First-principles data

Formula, Space group, System, Functional, Result
Ni2Cu4Al, R3m, -, PBEsol+DMFT, long-time d-shell moment in the paramagnet (maximum over sites) 0.230 μ_B; maximum short-time (τ = 0) d-shell moment 1.001 μ_B; QP mass enhancement 1.536
TiAg, Pm3̄m, on the lattice of TiRu, PBEsol+DMFT, long-time d-shell moment in the paramagnet (maximum over sites) 0.561 μ_B; maximum short-time (τ = 0) d-shell moment 1.765 μ_B; QP mass enhancement 1.504
inverse Heusler Fe₂CoGe, -, +1% biaxial strain in the (110) plane, PBEsol+DMFT, long-time d-shell moment in the paramagnet (maximum over sites) 2.462 μ_B; maximum short-time (τ = 0) d-shell moment 2.686 μ_B
HfVAl2N2, Amm2, -, PBEsol+DMFT, long-time d-shell moment in the paramagnet (maximum over sites) 0.589 μ_B; maximum short-time (τ = 0) d-shell moment 1.917 μ_B; QP mass enhancement 1.399
Co4PtNi3, C2/m, -1.5% biaxial strain in the (100) plane, PBEsol+DMFT, long-time d-shell moment in the paramagnet (maximum over sites) 0.992 μ_B; maximum short-time (τ = 0) d-shell moment 1.679 μ_B; QP mass enhancement 2.314
RbNaRuF₆, P312, -, PBEsol+DMFT, long-time d-shell moment in the paramagnet (maximum over sites) 1.849 μ_B; maximum short-time (τ = 0) d-shell moment 2.081 μ_B
MgLa₂NiIn, P4/mmm, +4.5% shear strain between [110] and [001], PBEsol+DMFT, long-time d-shell moment in the paramagnet (maximum over sites) 0.014 μ_B; maximum short-time (τ = 0) d-shell moment 0.948 μ_B; QP mass enhancement 1.018
TiCo₄Pt, F4̄3m, -, PBEsol+DMFT, long-time d-shell moment in the paramagnet (maximum over sites) 0.710 μ_B; maximum short-time (τ = 0) d-shell moment 1.611 μ_B; QP mass enhancement 2.032
NiZnC₆N₆, Fm3̄m, -, PBEsol+DMFT, long-time d-shell moment in the paramagnet (maximum over sites) 0.000 μ_B; maximum short-time (τ = 0) d-shell moment 1.070 μ_B
Fe12NiPd3, Pm-3m, -, PBEsol+DMFT, long-time d-shell moment in the paramagnet (maximum over sites) 2.509 μ_B; maximum short-time (τ = 0) d-shell moment 2.740 μ_B
V₂Cr₂Al₅, Immm, -, PBEsol+DMFT, long-time d-shell moment in the paramagnet (maximum over sites) 1.162 μ_B; maximum short-time (τ = 0) d-shell moment 2.334 μ_B; QP mass enhancement 1.916
Cs₃CrO₈, I4̄2m, -, PBEsol+DMFT, long-time d-shell moment in the paramagnet (maximum over sites) 1.120 μ_B; maximum short-time (τ = 0) d-shell moment 1.840 μ_B
Ca₃HfMoO₇, I4mm, -, PBEsol+DMFT, long-time d-shell moment in the paramagnet (maximum over sites) 1.000 μ_B; maximum short-time (τ = 0) d-shell moment 1.893 μ_B; QP mass enhancement 2.127
NaInMoF₆, P312, on the lattice of NaInTiF6, PBEsol+DMFT, long-time d-shell moment in the paramagnet (maximum over sites) 2.733 μ_B; maximum short-time (τ = 0) d-shell moment 2.876 μ_B
VMo₃S₇Se, Cm, -, PBEsol+DMFT, long-time d-shell moment in the paramagnet (maximum over sites) 0.265 μ_B; maximum short-time (τ = 0) d-shell moment 1.791 μ_B; QP mass enhancement 1.190
Rh₂CoPb, I4/mmm, +4.5% shear strain between [001] and [100], PBEsol+DMFT, long-time d-shell moment in the paramagnet (maximum over sites) 1.848 μ_B; maximum short-time (τ = 0) d-shell moment 1.983 μ_B
Fe2CoMn3, P2/m, -1% biaxial strain in the (010) plane, PBEsol+DMFT, long-time d-shell moment in the paramagnet (maximum over sites) 0.808 μ_B; maximum short-time (τ = 0) d-shell moment 2.178 μ_B; QP mass enhancement 1.804
TiTa₂GeC₄, R3m, -, PBEsol+DMFT, long-time d-shell moment in the paramagnet (maximum over sites) 0.000 μ_B; maximum short-time (τ = 0) d-shell moment 1.485 μ_B; QP mass enhancement 1.026
Hf₅Mn₄Cu, P4/mmm, +1.2% uniaxial strain along [110], PBEsol+DMFT, long-time d-shell moment in the paramagnet (maximum over sites) 0.819 μ_B; maximum short-time (τ = 0) d-shell moment 2.049 μ_B; QP mass enhancement 1.478
Co3N, P6322, -0.5% biaxial strain in the (11-20) plane, PBEsol+DMFT, long-time d-shell moment in the paramagnet (maximum over sites) 0.502 μ_B; maximum short-time (τ = 0) d-shell moment 1.551 μ_B; QP mass enhancement 2.023
Cu₂CrSe₄, Fmm2, -, PBEsol+DMFT, long-time d-shell moment in the paramagnet (maximum over sites) 0.118 μ_B; maximum short-time (τ = 0) d-shell moment 1.931 μ_B; QP mass enhancement 1.096
Ta₂MoPd₉, P4/mmm, +3.6% biaxial strain in the (001) plane, PBEsol+DMFT, long-time d-shell moment in the paramagnet (maximum over sites) 3.185 μ_B; maximum short-time (τ = 0) d-shell moment 3.452 μ_B
TiIrCuIn, F4̄3m, -, PBEsol+DMFT, long-time d-shell moment in the paramagnet (maximum over sites) 0.183 μ_B; maximum short-time (τ = 0) d-shell moment 1.579 μ_B; QP mass enhancement 1.115
MgRh4Al3, I41/amd, -, PBEsol+DMFT, long-time d-shell moment in the paramagnet (maximum over sites) 0.037 μ_B; maximum short-time (τ = 0) d-shell moment 1.090 μ_B; QP mass enhancement 1.072
Mn₄Pt₂CuAg, C222, "+3% biaxial strain in the (001) plane, other dimensions held", PBEsol+DMFT, long-time d-shell moment in the paramagnet (maximum over sites) 3.823 μ_B; maximum short-time (τ = 0) d-shell moment 3.931 μ_B
Fe₆AlSnC₂, P4/mmm, P4/mmm order with 33% unlike pairs, PBEsol+DMFT, long-time d-shell moment in the paramagnet (maximum over sites) 0.929 μ_B; maximum short-time (τ = 0) d-shell moment 1.937 μ_B; QP mass enhancement 2.340
BaSrTiRuO₆, F4̄3m, "+4.5% uniaxial strain along [111], other dimensions held", PBEsol+DMFT, long-time d-shell moment in the paramagnet (maximum over sites) 1.610 μ_B; maximum short-time (τ = 0) d-shell moment 2.024 μ_B
Sc₅CoGa₄, P4/mmm, -3% biaxial strain in the (001) plane, PBEsol+DMFT, long-time d-shell moment in the paramagnet (maximum over sites) 0.441 μ_B; maximum short-time (τ = 0) d-shell moment 1.479 μ_B; QP mass enhancement 1.300
MnFe4Ni3, Pmm2, -, PBEsol+DMFT, long-time d-shell moment in the paramagnet (maximum over sites) 2.085 μ_B; maximum short-time (τ = 0) d-shell moment 2.499 μ_B
NiSbSn, R-3m, -1% biaxial strain in the (0001) plane, PBEsol+DMFT, long-time d-shell moment in the paramagnet (maximum over sites) 0.048 μ_B; maximum short-time (τ = 0) d-shell moment 0.960 μ_B; QP mass enhancement 1.140
YFeIn, C2/m, at 6 GPa, PBEsol+DMFT, long-time d-shell moment in the paramagnet (maximum over sites) 0.604 μ_B; maximum short-time (τ = 0) d-shell moment 1.843 μ_B; QP mass enhancement 1.727
ZrMnGe, P-62m, on the lattice of TaMnGe, PBEsol+DMFT, long-time d-shell moment in the paramagnet (maximum over sites) 1.081 μ_B; maximum short-time (τ = 0) d-shell moment 2.206 μ_B; QP mass enhancement 2.062